First-principles data

crystal	symmetry	system	functional	remark	result
novgorodovaite (Ca₂(C₂O₄)Cl₂·2H₂O)	-	p-type conduction	HSE06 with spin–orbit coupling	-	Seebeck coefficient at room temperature and a carrier concentration of 1e+18 cm⁻³ 759 uV/K; Seebeck coefficient at room temperature and a carrier concentration of 1e+19 cm⁻³ 561 uV/K; Seebeck coefficient at room temperature and a carrier concentration of 1e+20 cm⁻³ 363 uV/K; Seebeck coefficient at room temperature and a carrier concentration of 1e+21 cm⁻³ 170 uV/K
rubidium vanadium oxide (RbVO₃)	Pbcm	p-type conduction	HSE06 with spin–orbit coupling	The holes are so heavy that they may hop rather than move in bands, which the calculation assumes	Seebeck coefficient at room temperature and a carrier concentration of 1e+18 cm⁻³ 791 uV/K; Seebeck coefficient at room temperature and a carrier concentration of 1e+19 cm⁻³ 593 uV/K; Seebeck coefficient at room temperature and a carrier concentration of 1e+20 cm⁻³ 396 uV/K; Seebeck coefficient at room temperature and a carrier concentration of 1e+21 cm⁻³ 205 uV/K
Li2La2Si3	Cmcm	holes	r2SCAN with spin–orbit coupling	The undoped crystal's own electrons and holes change the coefficient by 10 μV/K or more up to 10²⁰ per cm³ at 300 K, up to 10²¹ at 600 K and up to 10²¹ at 900 K, and the second set's often at heavier doping and lower temperature too. Those values, of which some even have their sign reversed, hang on the overlap, and on giving electrons and holes the same relaxation time. r2SCAN can close a real gap	Seebeck coefficient at room temperature and a carrier concentration of 1e+18 cm⁻³ -14 uV/K; Seebeck coefficient at room temperature and a carrier concentration of 1e+19 cm⁻³ -13 uV/K; Seebeck coefficient at room temperature and a carrier concentration of 1e+20 cm⁻³ -4 uV/K
cesium vanadium oxide (CsVO₃)	Pbcm	p-type conduction	HSE06 with spin–orbit coupling	The holes are so heavy that they may hop rather than move in bands, which the calculation assumes	Seebeck coefficient at room temperature and a carrier concentration of 1e+18 cm⁻³ 810 uV/K; Seebeck coefficient at room temperature and a carrier concentration of 1e+19 cm⁻³ 612 uV/K; Seebeck coefficient at room temperature and a carrier concentration of 1e+20 cm⁻³ 414 uV/K; Seebeck coefficient at room temperature and a carrier concentration of 1e+21 cm⁻³ 218 uV/K
barium strontium telluride (BaSr₂Te₃)	P3̄m1	p-type conduction	HSE06 with spin–orbit coupling	-	Seebeck coefficient at room temperature and a carrier concentration of 1e+21 cm⁻³ 22 uV/K
AgCuCdSnSe₄	I4̄	p-type conduction	HSE06 with spin–orbit coupling	-	Seebeck coefficient at room temperature and a carrier concentration of 1e+18 cm⁻³ 458 uV/K; Seebeck coefficient at room temperature and a carrier concentration of 1e+19 cm⁻³ 278 uV/K; Seebeck coefficient at room temperature and a carrier concentration of 1e+20 cm⁻³ 137 uV/K; Seebeck coefficient at room temperature and a carrier concentration of 1e+21 cm⁻³ 54 uV/K
alpha-ZnP₂	P4₃2₁2	p-type conduction	HSE06 with spin–orbit coupling	-	Seebeck coefficient at room temperature and a carrier concentration of 1e+18 cm⁻³ 565 uV/K; Seebeck coefficient at room temperature and a carrier concentration of 1e+19 cm⁻³ 368 uV/K; Seebeck coefficient at room temperature and a carrier concentration of 1e+20 cm⁻³ 186 uV/K; Seebeck coefficient at room temperature and a carrier concentration of 1e+21 cm⁻³ 66 uV/K
CoInTeO₆	P312	p-type conduction	HSE06 with spin–orbit coupling	-	Seebeck coefficient at room temperature and a carrier concentration of 1e+18 cm⁻³ 730 uV/K; Seebeck coefficient at room temperature and a carrier concentration of 1e+19 cm⁻³ 531 uV/K; Seebeck coefficient at room temperature and a carrier concentration of 1e+20 cm⁻³ 336 uV/K; Seebeck coefficient at room temperature and a carrier concentration of 1e+21 cm⁻³ 163 uV/K
C₇H₇LaN₂O₈	P1̄	p-type conduction	HSE06 with spin–orbit coupling	The holes are so heavy that they may hop rather than move in bands, which the calculation assumes	Seebeck coefficient at room temperature and a carrier concentration of 1e+18 cm⁻³ 726 uV/K; Seebeck coefficient at room temperature and a carrier concentration of 1e+19 cm⁻³ 528 uV/K; Seebeck coefficient at room temperature and a carrier concentration of 1e+20 cm⁻³ 329 uV/K; Seebeck coefficient at room temperature and a carrier concentration of 1e+21 cm⁻³ 131 uV/K
Li4(OH)3Br	P21/m	holes	HSE06 with spin–orbit coupling	The holes are so heavy that they may hop rather than move in bands, which the calculation assumes	Seebeck coefficient at room temperature and a carrier concentration of 1e+18 cm⁻³ 696 uV/K; Seebeck coefficient at room temperature and a carrier concentration of 1e+19 cm⁻³ 498 uV/K; Seebeck coefficient at room temperature and a carrier concentration of 1e+20 cm⁻³ 305 uV/K; Seebeck coefficient at room temperature and a carrier concentration of 1e+21 cm⁻³ 138 uV/K
lanthanum telluride (LaTe₂)	P4/nmm	p-type conduction	r2SCAN with spin–orbit coupling	The undoped crystal's own electrons and holes change the coefficient by 10 μV/K or more up to 10²⁰ per cm³ at 300 K, up to 10²¹ at 600 K and up to 10²¹ at 900 K, and the second set's often at heavier doping and lower temperature too. Those values hang on the overlap, and on giving electrons and holes the same relaxation time. r2SCAN can close a real gap	Seebeck coefficient at room temperature and a carrier concentration of 1e+20 cm⁻³ 1 uV/K
iridium zinc boride (Ir₂ZnB₂)	I4/mmm	p-type conduction	HSE06 with spin–orbit coupling	-	Seebeck coefficient at room temperature and a carrier concentration of 1e+18 cm⁻³ 17 uV/K; Seebeck coefficient at room temperature and a carrier concentration of 1e+19 cm⁻³ 17 uV/K; Seebeck coefficient at room temperature and a carrier concentration of 1e+20 cm⁻³ 18 uV/K; Seebeck coefficient at room temperature and a carrier concentration of 1e+21 cm⁻³ 19 uV/K
strontium oxide (SrO₂)	C2/c	p-type conduction	HSE06 with spin–orbit coupling	-	Seebeck coefficient at room temperature and a carrier concentration of 1e+18 cm⁻³ 768 uV/K; Seebeck coefficient at room temperature and a carrier concentration of 1e+19 cm⁻³ 570 uV/K; Seebeck coefficient at room temperature and a carrier concentration of 1e+20 cm⁻³ 375 uV/K; Seebeck coefficient at room temperature and a carrier concentration of 1e+21 cm⁻³ 198 uV/K
C₄H₁₄F₅N₂Sc	Ibam	n-type carriers	HSE06 with spin–orbit coupling	-	Seebeck coefficient at room temperature and a carrier concentration of 1e+18 cm⁻³ -792 uV/K; Seebeck coefficient at room temperature and a carrier concentration of 1e+19 cm⁻³ -594 uV/K; Seebeck coefficient at room temperature and a carrier concentration of 1e+20 cm⁻³ -395 uV/K; Seebeck coefficient at room temperature and a carrier concentration of 1e+21 cm⁻³ -195 uV/K
Sr₃In₄Pb intermetallic	Cmcm	p-type conduction	r2SCAN with spin–orbit coupling	The undoped crystal's own electrons and holes change the coefficient by 10 μV/K or more up to 10²⁰ per cm³ at 300 K, up to 10²¹ at 600 K and up to 10²¹ at 900 K, and the second set's often at heavier doping and lower temperature too. Those values hang on the overlap, and on giving electrons and holes the same relaxation time. r2SCAN can close a real gap. HSE06 gives these bands no gap	Seebeck coefficient at room temperature and a carrier concentration of 1e+18 cm⁻³ 1 uV/K
Sr₅Ge₂N₆	C2/c	p-type conduction	HSE06 with spin–orbit coupling	-	Seebeck coefficient at room temperature and a carrier concentration of 1e+21 cm⁻³ 74 uV/K
MgH4C4O6	C2/c	electrons	r2SCAN with spin–orbit coupling	-	Seebeck coefficient at room temperature and a carrier concentration of 1e+21 cm⁻³ -138 uV/K
Ag₂SeO₃	P2₁/c	n-type carriers	r2SCAN with spin–orbit coupling	-	Seebeck coefficient at room temperature and a carrier concentration of 1e+21 cm⁻³ -28 uV/K
calcium platinum germanide (CaPtGe₂)	Immm	p-type conduction	HSE06 with spin–orbit coupling	-	Seebeck coefficient at room temperature and a carrier concentration of 1e+18 cm⁻³ -4 uV/K; Seebeck coefficient at room temperature and a carrier concentration of 1e+19 cm⁻³ -4 uV/K
calcium aluminum oxide (Ca₁₂Al₁₄O₃₃)	I4̄	p-type conduction	HSE06 with spin–orbit coupling	The holes are so heavy that they may hop rather than move in bands, which the calculation assumes	Seebeck coefficient at room temperature and a carrier concentration of 1e+21 cm⁻³ 112 uV/K
Sr₅Sn₃ intermetallic	I4/mcm	p-type conduction	r2SCAN with spin–orbit coupling	The undoped crystal's own electrons and holes change the coefficient by 10 μV/K or more up to 10²¹ per cm³ at 300 K, up to 10²¹ at 600 K and up to 10²¹ at 900 K, and the second set's often at heavier doping and lower temperature too. Those values, of which some even have their sign reversed, hang on the overlap, and on giving electrons and holes the same relaxation time. r2SCAN can close a real gap. HSE06 gives these bands no gap	Seebeck coefficient at room temperature and a carrier concentration of 1e+19 cm⁻³ -7 uV/K
TlHgCl3	Pnma	electrons	r2SCAN with spin–orbit coupling	-	Seebeck coefficient at room temperature and a carrier concentration of 1e+21 cm⁻³ -27 uV/K
cadmium palladium oxide (CdPd₃O₄)	Pm3̄n	n-type carriers	HSE06 with spin–orbit coupling	-	Seebeck coefficient at room temperature and a carrier concentration of 1e+18 cm⁻³ -401 uV/K; Seebeck coefficient at room temperature and a carrier concentration of 1e+19 cm⁻³ -213 uV/K; Seebeck coefficient at room temperature and a carrier concentration of 1e+20 cm⁻³ -69 uV/K
CsCl-type CsBr	Pm-3m	electrons	HSE06 with spin–orbit coupling	-	Seebeck coefficient at room temperature and a carrier concentration of 1e+18 cm⁻³ -340 uV/K; Seebeck coefficient at room temperature and a carrier concentration of 1e+19 cm⁻³ -158 uV/K; Seebeck coefficient at room temperature and a carrier concentration of 1e+20 cm⁻³ -55 uV/K